alpha-Al2O3 (#167), Mg atom occupying an Al lattice site complexed with a Zr atom occupying an Al lattice site, in its lowest form at each charge | HSEsol (remark: the supercell may bias an open shell's anisotropy; not checked against measurements) | dΔE_f/dε for (001) in-plane biaxial strain (positive in tension), q = +1, εF = 0 at the VBM -359 meV/% | rate of change of the formation energy with uniaxial-stress tensile strain along [100], q = +1, Fermi energy at the valence band edge, lowest value over orientations -142 meV/% | maximum strain derivative of the defect formation energy over orientations, uniaxial tension along [100], charge state +1, Fermi level at the VBM -117 meV/%
P substituting for Si at the coincidence interface of Si-terminated NiSi2(111) with N-terminated TiN(111), substituting for Si 3.0 Å from the interface plane, one solute atom per 0.88 nm², matched at 7:12 surface cells, rotated by 10.9°, TiN strained by -2.8% and -2.8% | DFT (r2SCAN) (remark: not checked against measurements; an idealized interface, with no sites tried inside the TiN) | ΔE_seg from a substitutional site in bulk NiSi2 (negative = attractive) -0.43 eV
ruthenium interstitial in amorphous MgAl2O4, charge 0, mean over cells | HSE06 on r²SCAN geometries (remark: not checked against measurements; a learned potential made the glass; an electronic state is unsure) | activation barrier for moving 10 Å from the ground-state site 3.09 eV
4H-SiC, Be atom occupying a Si lattice site complexed with a F interstitial, 4H polytype, charge 0, spin 1/2, on the hexagonal site of Si, about Cs symmetry, nucleus: Si with 4 C at 1.88 to 1.89 Å, 4.54 Å from the atom with the most spin | hybrid DFT (HSE06) (remark: the isotropic part lacks core polarization) | isotropic part of the ²⁹Si hyperfine tensor -8.20 MHz | anisotropic part b of the silicon-29 hyperfine interaction (where A∥ = a + 2b) -1.71 MHz
shorted FeCAP made of (001)-oriented Pca21 Hf0.5Zr0.5O2 and W(110) electrodes, 8 cation planes thick, ordered alloy, bcc W strained to fit the film, abrupt single-domain model, polarization counted from cubic fluorite, with Ti in place of the metal of the electrode's first plane at its top interface | PBEsol on r²SCAN+rVV10 geometries (remark: not checked against measurements) | energy difference between the two polarisation directions (upward minus downward) 0.75 J m⁻²
bimolecular gas-phase insertion step GeH2 + SiCl4 → GeH2ClSiCl3 | transition-state theory with Eckart tunneling on r²SCAN-D4//ωB97X-D3(BJ) (remark: the same calculation in ωB97M-V missed its lab check on rates; may be far slower at low pressure) | log₁₀ of the rate coefficient in cm³ molecule⁻¹ s⁻¹ at 100 °C in the high-pressure limit -13.1 | log₁₀ of the rate coefficient in cm³ molecule⁻¹ s⁻¹ at 200 °C in the high-pressure limit -13.2 | log₁₀ of the rate coefficient in cm³ molecule⁻¹ s⁻¹ at 300 °C in the high-pressure limit -13.2 | log₁₀ of the rate coefficient in cm³ molecule⁻¹ s⁻¹ at 400 °C in the high-pressure limit -13.2
ferroelectric Pca2_1 Hf0.5Zr0.5O2(001) film sandwiched between O-terminated IrO2(100) electrodes under short-circuit conditions, 8 cation planes thick, ordered alloy, rutile IrO2 strained to fit the film, abrupt single-domain model, polarization counted from cubic fluorite, with 1 O added for each outermost cation at its top interface, polarized away from the top interface, at the interface that the polarization points away from | r²SCAN+rVV10 (remark: not checked against measurements; the film became distorted at an interface; the film reconstructed here) | areal density of O-O bonds 3.8 per nm² | shortest length of O-O bonds 1.44 Å | mean length of O-O bonds 1.45 Å
bare (001) surface of monoclinic HfO2, C atom (bonded to 3 H and Si; one of 3 alike) of intact adsorbed SiMe4, coverage 0.95 per nm² | PBEsol ΔSCF on r²SCAN+rVV10 geometries (remark: its lab check passed, but had no case like this; the surface is metastable, as it has a lower form) | binding energy Eb of the carbon 1s level with respect to the vacuum level of the surface without adsorbates (calibrated to one measured line) 289.68 eV
h-BN (#194), C atom occupying a B lattice site complexed with a Mg atom occupying a B lattice site, at the measured lattice, charge 0, atom: N with 1 C at 1.30 Å, 1 B at 1.44 Å and 1 Mg at 1.94 Å, 1.3 Å from the defect | HSE06 ΔSCF on r²SCAN geometries (remark: such values missed their lab check) | N 1s core-level shift (CLS) referenced to the ideal bulk crystal -0.46 eV
Os (P63/mmc), in tension along [10-10], other stresses relaxed | DFT (r2SCAN) (remark: past the first instability in r2SCAN) | stored elastic energy at 15% elongation 435.0 meV/atom | stored elastic energy at 17.5% elongation 544.4 meV/atom | stored elastic energy at 20% elongation 650.9 meV/atom
gas-phase reaction CH3CH2N(CH3)CH3 → N(CH3)2 + C2H5 | optB88-vdW//PBE0-D3(BJ) | ΔHr(T = 298 K) 306.8 kJ mol⁻¹
F-43m phase of GaP with Cd-for-Ga substitution at 6.25% of the Ga positions (doping level 1.5×10²¹ cm⁻³), periodic array of neutral dopants, at the undoped r2SCAN lattice, no spin-orbit coupling | LAK on r²SCAN geometries (remark: the same calculation in HSE06 missed its lab check) | optical (conductivity) effective mass of holes 0.541 m0 | bare plasma frequency ωp 1.98 eV
A-La2O3, Al atom occupying a La lattice site complexed with a H interstitial, charge -1, Cs symmetry, local vibrational mode: the highest of 7 | RPBE at r²SCAN's lattice | vibrational wavenumber in the harmonic approximation using a cell with 70 sites and a single k point 1036 cm-1
the gas-phase dissociative ionization e⁻ + BCpMe2 → BMe2 + Cp⁺ + 2 e⁻ | CCSD(T)//ωB97X-D3(BJ) (remark: not checked against measurements) | thermochemical threshold at 0 K 12.10 eV
CH3I adsorbed at the Si-terminated ZrSi2(021) surface, indexed with c < a < b | RPBE//rev-vdW-DF2 (remark: the same calculation in rev-vdW-DF2 missed its lab check) | adsorption energy, with more negative values meaning stronger binding -0.11 eV | E_form (ref. CH4(g), HI(g), H2(g)) 0.62 eV
clean bixbyite Y2O3(111), top Y atom (originally bonded to 5 O) carrying 3 Cl and 2 py (the surface has 3 H on its O atoms; py = pyridine), 1.94 nm² cell | r²SCAN+rVV10 (remark: a state may be metastable) | Bader charge on Y 2.21 e | total net charge on the ligands (Bader) -2.41 e | displacement of the Y atom away from the surface 1.01 Å | shortest Y–surface bond length 2.17 Å | number of remaining Y–surface bonds 3